Computed values

- FeB (Cmcm), As substituting for Fe, 1 in 12: mTASK average DOS within approximately ±0.4 eV of the Fermi level 0.445 states/eV per atom, spin polarization around the Fermi energy -30.63 %, net μ$_{spin}$ per cell 24.62 μB, maximum local spin moment 2.464 μB
- Sn$_3$ZrS$_5$BrTe$_2$ (Cm), pair in the close arrangement: DFT-PBEsol average DOS within approximately ±0.4 eV of the Fermi level 0.276 states/eV per atom
- Ru$_4$TaHf$_3$ (P4/mmm): r2SCAN+rVV10 average DOS within approximately ±0.4 eV of the Fermi level 0.565 states/eV per atom
- GaBPSb (Cm), Ge$_\text{P}$ (next to 1 B), 1/6 substitution: EV93 average DOS within approximately ±0.4 eV of the Fermi level 0.119 states/eV per atom
- Ni$_2$NbTi (Imma): DFT (r2SCAN) average DOS within approximately ±0.4 eV of the Fermi level 0.716 states/eV per atom, energy relative to the composition-weighted average of TiNi and NbNi in their P4/nmm forms -40.83 meV per atom
- Ti3Ni2Au3 (P-62m): SG4 average DOS within approximately ±0.4 eV of the Fermi level 0.927 states/eV per atom
- KReBr6 (R-3), Mn substituting for Re, 1 in 4: DFT (r2SCAN) (remark: doubtful: the average over energy may be far from the value at the Fermi level itself, and can even change the other way) average DOS within approximately ±0.4 eV of the Fermi level 0.577 states/eV per atom, spin polarization around the Fermi energy 56.29 %
- Pd$_{14}$FeNb (P4/mmm), Au$_\text{Pd}$ (site 4 of 5), 1/28 substitution: BEEF-vdW average DOS within approximately ±0.4 eV of the Fermi level 1.001 states/eV per atom, spin polarization around the Fermi energy -12.24 %, net μ$_{spin}$ per cell 8.187 μB, maximum local spin moment 3.233 μB
- TaW$_2$VS$_8$ (P3m1), neutral O$_\text{i}$, 36-atom host supercell: HSE06+D3(BJ) average DOS within approximately ±0.4 eV of the Fermi level 0.096 states/eV per atom, spin polarization around the Fermi energy -12.46 %, net μ$_{spin}$ per cell 5.716 μB, maximum local spin moment 1.175 μB
- Al$_2$Ag$_6$La (P4/mmm), Ga$_\text{Al}$, 1/8 substitution: DFT (r2SCAN) average DOS within approximately ±0.4 eV of the Fermi level 0.404 states/eV per atom
- GaCoFeV (F$\bar{4}$3m), Ge$_\text{Ga}$, dopant: Ge, 25%: r2SCAN+rVV10 average DOS within approximately ±0.4 eV of the Fermi level 0.646 states/eV per atom, spin polarization around the Fermi energy 37.38 %, net μ$_{spin}$ per cell 5.219 μB, maximum local spin moment 1.165 μB
- AgPdLa$_2$Ge$_2$ (P$\bar{6}$m2), neutral N$_\text{i}$, 24-atom host supercell: DFT-PBEsol average DOS within approximately ±0.4 eV of the Fermi level 0.575 states/eV per atom
- Ag2RhCl6 (R-3), neutral Cl vacancy, 36-atom cell: r2SCAN+D3(BJ) average DOS within approximately ±0.4 eV of the Fermi level 0.670 states/eV per atom
- ordered Sn$_{0.375}$Si$_{0.125}$Ge$_{0.5}$ (Pmm2), Sb$_\text{Sn}$ (next to 2 Ge and 2 Sn), 1/12 substitution: HSE12s average DOS within approximately ±0.4 eV of the Fermi level 0.173 states/eV per atom
- HfPt9Zn2 (P4/mmm), neutral Hf-on-Zn antisite, 24-atom cell: hybrid DFT (HSE06) average DOS within approximately ±0.4 eV of the Fermi level 0.479 states/eV per atom
- TmH$_3$ (P6$_3$/mmc), Eu$_\text{Tm}$, 1/6 substitution: DFT-PBEsol average DOS within approximately ±0.4 eV of the Fermi level 1.401 states/eV per atom, spin polarization around the Fermi energy -63.84 %, net μ$_{spin}$ per cell 14.92 μB, maximum local spin moment 6.005 μB
- Au$_4$Pd$_3$Y (C2/m), neutral Y$_\text{Pd}$ (next to 8 Au and 4 Pd), 32-atom host supercell: DFT-PBEsol average DOS within approximately ±0.4 eV of the Fermi level 0.422 states/eV per atom
- Sn$_7$BeRu$_4$ (Cm), pair in the close arrangement: TM average DOS within approximately ±0.4 eV of the Fermi level 0.594 states/eV per atom
- Al$_4$PdPt$_3$Ca$_2$ (P$\bar{4}$m2): DFT (r2SCAN) average DOS within approximately ±0.4 eV of the Fermi level 0.456 states/eV per atom
- NbHf$_2$SiC$_4$ (Pmc2$_1$): DFT (LDA) average DOS within approximately ±0.4 eV of the Fermi level 0.337 states/eV per atom
- HfZr3Mo4Si4 (Pm): DFT-PBEsol average DOS within approximately ±0.4 eV of the Fermi level 0.468 states/eV per atom, energy relative to the composition-weighted average of HfMoSi and ZrMoSi in their Pnma forms 0.401 meV per atom
- LaNiO3 (R-3c), Al substituting for Ni, 1 in 8: hybrid DFT (HSE06) (remark: doubtful: the cell isn't fully relaxed) average DOS within approximately ±0.4 eV of the Fermi level 0.052 states/eV per atom, spin polarization around the Fermi energy 100 %, net μ$_{spin}$ per cell 7 μB, maximum local spin moment 1.603 μB
- Ni3GaC (R-3m): r2SCAN+rVV10 average DOS within approximately ±0.4 eV of the Fermi level 0.477 states/eV per atom
- BiAg$_5$Te$_6$ (C2/m), neutral Bi$_\text{Te}$ (site 2 of 2), 36-atom host supercell: DFT (LDA) (remark: doubtful: the cells may differ in a second way, such as a distortion that only some of them made, so their differences needn't come from the stated change) average DOS within approximately ±0.4 eV of the Fermi level 0.474 states/eV per atom